{"compound": "NbH", "space_group": "I4/mmm", "system": "+1.5% biaxial strain in the (001) plane, other dimensions held", "method": "r2SCAN", "average distance from each atom to its closest neighbor [Å]": 1.956, "distance from hydrogen to the closest atom in its first coordination shell [Å]": 1.956, "maximum distance from H to its first-shell neighbors [Å]": 1.956}
{"compound": "ordered ZnSe0.5Te0.5", "space_group": "R3m, rhombohedral", "system": "+2% strain along [0001], no Poisson relaxation", "method": "PBEsol", "average distance from each atom to its closest neighbor [Å]": 2.509, "distance from selenium to the closest atom in its first coordination shell [Å]": 2.463, "maximum distance from Se to its first-shell neighbors [Å]": 2.515}
{"compound": "chromium ferrite", "space_group": "C2/c, monoclinic", "system": "in the Mn2CrO4 lattice", "method": "r2SCAN", "average distance from each atom to its closest neighbor [Å]": 1.977, "average Fe-site bond length (4 nearest neighbors) [Å]": 2.006}
{"compound": "Fe14CoNi", "space_group": "Cmmm", "system": "-1.5% biaxial strain in the (001) plane, other dimensions held", "method": "PBE", "average distance from each atom to its closest neighbor [Å]": 2.428, "distance from cobalt to the closest atom in its first coordination shell [Å]": 2.428, "maximum distance from Co to its first-shell neighbors [Å]": 2.438}
{"compound": "ordered W0.5Mo0.5N", "space_group": "P-3m1, trigonal", "system": "shear strain of +0.75% between the [1-100] and [0001] directions", "method": "PBEsol", "average distance from each atom to its closest neighbor [Å]": 2.161, "distance from nitrogen to the closest atom in its first coordination shell [Å]": 2.160, "maximum distance from N to its first-shell neighbors [Å]": 2.176}
{"compound": "CrWP2I2", "space_group": "P-6m2, hexagonal", "system": "in the WMoP2I2 lattice", "method": "rev-vdW-DF2", "remark": "doubtful", "average distance from each atom to its closest neighbor [Å]": 2.570, "average Cr-site bond length (6 nearest neighbors) [Å]": 2.310}
{"compound": "manganese monoselenide", "space_group": "R-3m, rhombohedral", "system": "(11-20) in-plane biaxial strain of +2%, no out-of-plane cell relaxation", "method": "PBEsol", "average distance from each atom to its closest neighbor [Å]": 2.674, "distance from manganese to the closest atom in its first coordination shell [Å]": 2.674, "maximum distance from Mn to its first-shell neighbors [Å]": 2.700}
{"compound": "aluminium thiophosphate", "system": "two-dimensional structure, in the CrPS4 lattice", "method": "PBEsol", "average distance from each atom to its closest neighbor [Å]": 2.107, "distance between the outermost atomic planes [Å]": 3.700, "average Al-site bond length (6 nearest neighbors) [Å]": 2.420}
{"compound": "ordered Hf0.5Ti0.5SSe", "system": "two-dimensional structure, biaxial strain ε∥ = +1%", "method": "PBEsol", "average distance from each atom to its closest neighbor [Å]": 2.495, "distance between the outermost atomic planes [Å]": 3.219, "distance from selenium to the closest atom in its first coordination shell [Å]": 2.566, "maximum distance from Se to its first-shell neighbors [Å]": 2.637}
{"compound": "NiAs-type NiTe", "space_group": "P63/mmc", "system": "-1.5% biaxial strain in the (0001) plane, other dimensions held", "method": "PBEsol", "average distance from each atom to its closest neighbor [Å]": 2.597, "distance from tellurium to the closest atom in its first coordination shell [Å]": 2.604, "maximum distance from Te to its first-shell neighbors [Å]": 2.604}
{"compound": "InBNAs", "space_group": "P3m1, trigonal", "system": "in the GaBNAs lattice", "method": "r2SCAN+rVV10", "average distance from each atom to its closest neighbor [Å]": 2.074, "average In-site bond length (9 nearest neighbors) [Å]": 2.832}
{"compound": "Sn2Au", "space_group": "Fm-3m, cubic", "system": "in the AuIn2 lattice", "method": "PBEsol", "average distance from each atom to its closest neighbor [Å]": 2.829, "average Sn-site bond length (4 nearest neighbors) [Å]": 2.829}
{"compound": "ordered InSe0.5S0.5", "space_group": "P-6m2, hexagonal", "system": "-1.5% strain along [11-20], no Poisson relaxation", "method": "PBE+D3(BJ)", "average distance from each atom to its closest neighbor [Å]": 2.588, "distance from sulfur to the closest atom in its first coordination shell [Å]": 2.543, "maximum distance from S to its first-shell neighbors [Å]": 2.549}
{"compound": "In2Cd2O5", "space_group": "P63/mmc, hexagonal", "system": "in the Zn2In2O5 lattice", "method": "PBE", "average distance from each atom to its closest neighbor [Å]": 2.092, "average Cd-site bond length (4 nearest neighbors) [Å]": 2.118}
{"compound": "hcp Li", "space_group": "P63/mmc", "method": "PBEsol", "remark": "doubtful: the k-mesh, or the interpolation on it, may be too coarse", "average distance from each atom to its closest neighbor [Å]": 3.026, "lattice parameter a [Å]": 3.026, "length of lattice vector c [Å]": 5.066, "experiment": "a = 3.111 Å (hexagonal)"}
{"compound": "TlAlPAs", "space_group": "Pmm2", "system": "on the lattice of InAlPAs", "method": "PBEsol", "average distance from each atom to its closest neighbor [Å]": 2.441, "average Tl-site bond length (4 nearest neighbors) [Å]": 2.592}